Computed values

bare Rh(111), Br atom (bonded to 3 Rh of the surface) of reacted HBr (split into Br (on Rh) and H (on Rh)), coverage 1.01 per nm²; r²SCAN ΔSCF on r²SCAN+rVV10 geometries (remark: other products may be lower); core-level Br 3d5/2 binding energy (from the Fermi level, calibrated to one measured line): 69.08 eV
clean Ru(0001), Br atom (bonded to Hf, and to Ru of the surface; one of 2 alike) of intact adsorbed HfBr4, surface coverage 0.99 nm⁻²; r²SCAN ΔSCF on r²SCAN+rVV10 geometries (remark: its lab check passed, but had no case like this); core-level Br 3d5/2 binding energy (from the Fermi level, calibrated to one measured line): 69.27 eV
amorphous Al2O3 with 7.2 F per nm², Br atom (bonded to H, and to Al of the surface; donating an H bond to F) of intact adsorbed HBr, coverage 0.90 per nm²; r²SCAN ΔSCF on r²SCAN+rVV10 geometries (remark: its lab check passed, but had no case like this; one small patch, and a learned potential made the glass; the surface is metastable, as it has a lower form; a bond of the surface opens); core-level Br 3d5/2 binding energy (from the vacuum level of the adsorbate-free surface, calibrated to one measured line): 77.06 eV
bare NiAl(110), Br atom (bonded to Al and 2 Ni of the surface) of adsorbed atomic Br, coverage 1.08 per nm²; PBEsol ΔSCF on r²SCAN+rVV10 geometries (remark: its lab check passed, but had no case like this); core-level Br 3d5/2 binding energy (from the Fermi level, calibrated to one measured line): 69.29 eV
hydroxylated monoclinic HfO2(-111) surface (2.3 terminal OH/nm², 2.3 bridging OH/nm²), Br atom (in Br3Hf; bonded to Hf, and to Hf of the surface; one of 2 alike) of reacted HfBr4 (split into Br3Hf (on Hf and O) and Br (on Hf)), surface coverage 0.76 nm⁻²; HSE06 ΔSCF on r²SCAN+rVV10 geometries (remark: its lab check passed, but had no case like this; other products may be lower); core-level Br 3d5/2 binding energy (from the vacuum level of the adsorbate-free surface, calibrated to one measured line): 74.24 eV
gaseous germanium tetrabromide (GeBr4), Br atom (bonded to Ge; one of 4 alike), isolated, in vacuum; RPBE ΔSCF on r²SCAN+rVV10 geometries; core-level Br 3d5/2 binding energy (from the vacuum level, calibrated to one measured line): 76.30 eV; core-level Br 3d5/2 binding-energy shift (relative to Br bonded to H in gaseous HBr): -1.06 eV
clean W(110), Br atom (bonded to 3 W of the surface) of reacted HBr (split into Br (on W) and H (on W)), surface coverage 0.88 nm⁻²; r²SCAN ΔSCF on r²SCAN+rVV10 geometries (remark: its lab check passed, but had no case like this; other products may be lower); core-level Br 3d5/2 binding energy (from the Fermi level, calibrated to one measured line): 69.86 eV
Ir(111)-(2×2) with 0.25 ML of O in fcc sites, Br atom (bonded to Br) of intact adsorbed Br2, surface coverage 0.98 nm⁻²; RPBE ΔSCF on r²SCAN+rVV10 geometries (remark: at best metastable, as a reacted form is lower); core-level Br 3d5/2 binding energy (from the Fermi level, calibrated to one measured line): 66.96 eV
clean Cu(111), Br atom (in Br3Si; bonded to Si, and to Cu of the surface; one of 2 alike) of reacted SiBr4 (split into Br3Si (on Cu) and Br (on Cu)), surface coverage 1.14 nm⁻²; r²SCAN ΔSCF on r²SCAN+rVV10 geometries (remark: its lab check passed, but had no case like this; other products may be lower); core-level Br 3d5/2 binding energy (from the Fermi level, calibrated to one measured line): 69.05 eV
Si0.5Ge0.5(100)-(2×1) with the dangling bond of every dimer atom saturated by one H, Br atom (bonded to Si of the surface) of reacted Br2 (split into Br (on Ge) and Br (on Si)), surface coverage 0.82 nm⁻²; HSE06 ΔSCF on r²SCAN+rVV10 geometries (remark: its lab check passed, but had no case like this; one random arrangement of the alloy; other products may be lower); core-level Br 3d5/2 binding energy (from the vacuum level of the adsorbate-free surface, calibrated to one measured line): 74.00 eV
(0001) surface of β-Si3N4 with NH2 and NH coverages of 6.0 and 6.0 nm⁻², Br atom (bonded to Br) of intact adsorbed Br2, surface coverage 0.67 nm⁻²; HSE06 ΔSCF on r²SCAN+rVV10 geometries (remark: its lab check passed, but had no case like this; less sure, as electrons probably drifted into a level that the hole pulls down); core-level Br 3d5/2 binding energy (from the vacuum level of the adsorbate-free surface, calibrated to one measured line): 72.78 eV
gaseous aluminium tribromide (AlBr3), Br atom (bonded to Al; one of 3 alike), isolated, in vacuum; PBEsol ΔSCF on r²SCAN+rVV10 geometries (remark: its lab check passed, but lacked some of these elements); core-level Br 3d5/2 binding energy (from the vacuum level, calibrated to one measured line): 76.44 eV; core-level Br 3d5/2 binding-energy shift (relative to Br bonded to H in gaseous HBr): -0.92 eV